Calculated properties

[r2SCAN + T-matrix] 4H-SiC, Ag atom occupying a C lattice site (Ag_C), 4H polytype, +3 charge state at the carbon h site (remark: not checked against measurements; the defect's scattering is probably a little low; a weak resonance can come from the cell's size): frequency of resonant phonon scattering = 1.8 THz